DFT results

Ti(0001) [P63/mmc]/SrCaGe(101) [Pnma], fit 2 / r²SCAN+rVV10 with HSE06 band edges (remark: this method failed a lab check: a barrier's change between two metals on one substrate) / electron barrier: 0.148 eV / hole barrier: 0.708 eV
Mo(111)–α-In2Se3 monolayer (tetrahedral In down) interface / r²SCAN+rVV10 with HSE06 band edges (remark: the sheet didn't stay whole; this method failed a lab check: a barrier's change between two contacts, against spectra) / electron barrier: 0.419 eV / hole barrier: 1.12 eV
Ta(100) [Im-3m]/MgCO3(10-14) [R-3c] / r²SCAN+rVV10 with HSE06 band edges (remark: this method failed a lab check: a barrier's change between two metals on one substrate) / electron barrier: 1.42 eV / hole barrier: 5.73 eV
Ti(0001) [P63/mmc]/BaF2(111) [Fm-3m] / r²SCAN+rVV10 with HSE06 band edges (remark: this method failed a lab check: a barrier's change between two metals on one substrate) / electron barrier: 1.46 eV / hole barrier: 7.37 eV